Crystal, Symmetry, Case, Method, Remark, Substitutional energy [eV]
TaMo3Ge4Si4, "Pm, No. 6", "point defect As_Si (next to 3 Ge, 3 Mo, 2 Si and 2 Ta), 1 of 8 replaced", BLYP, doubtful: it includes the strain energy of another functional's geometry, 0.04
luzonite (Cu3AsS4), -, "point defect O_S, 1 of 16 replaced", HSE06 hybrid DFT, doubtful: it includes the strain energy of another functional's geometry, -0.65
Al6P5Sb, "C2, No. 5", "point defect Ge_Sb, 1 of 4 replaced", r2SCAN meta-GGA, doubtful, 1.27
reidite (zirconium silicate), "I41/a, No. 88", "point defect Fe_Si, 1 of 8 replaced", r2SCAN meta-GGA, -, 5.46
Y2Pd6P3, "P31m, No. 157", "point defect Ta_Y, 1 of 6 replaced", GGA-PBEsol, -, 3.56
ordered Sn0.75Ge0.25S0.25Se1.75, "P3m1, No. 156", "point defect Bi_Se (site 6 of 7), 1 of 21 replaced", PBEsol+D3(BJ), doubtful: it includes the strain energy of another functional's geometry, 1.02
MgPd2Ga, "P4/mmm, No. 123", "point defect Li_Ga, 1 of 8 replaced", PET-MAD-S 1.6 (machine-learned potential), -, 0.06
BaIrGe3, "I4mm, No. 107", "point defect Ga_Ge (4-fold site), 1 of 15 replaced", PET-OMat-S (machine-learned potential), -, 0.01
TaW2Mo2, "R-3m, No. 166", "point defect Hf_W, 1 of 14 replaced", N12, doubtful: it includes the strain energy of another functional's geometry, 0.08
SnGe6, "P-1, No. 2", "point defect Al_Sn, 1 of 4 replaced", SG4, doubtful: it includes the strain energy of another functional's geometry, 0.20
Ti5Se4, "I4/m, No. 87", "point defect Nb_Ti (7-fold site), 1 of 15 replaced", GGA-PBEsol, -, 0.57
BaCaCdSb2, Cmc21, "Hg substituting for Cd, 1 in 6", GGA-PBEsol, -, 0.15
Cu2PdGeSe4, "I-42m, No. 121", "point defect As_Se, 1 of 16 replaced", r2SCAN meta-GGA, -, 0.51
PbSn3S4, "Pm, No. 6", "point defect Br_S (site 3 of 4), 1 of 16 replaced", r2SCAN+SOC, doubtful: it includes the strain energy of another functional's geometry, 0.33
AuAg2SiSe4, "I-42m, No. 121", "point defect Sb_Si, 1 of 4 replaced", BLYP, doubtful: it includes the strain energy of another functional's geometry, 1.10
ZrSnS3Se, "Pmn21, No. 31", "point defect In_Sn, 1 of 4 replaced", HSE06+D3(BJ), doubtful: it includes the strain energy of another functional's geometry, 0.71